[PET-OMat-S (machine-learned potential)] Pd6Au4MgAl (Amm2): ΔEf = -0.42 eV per atom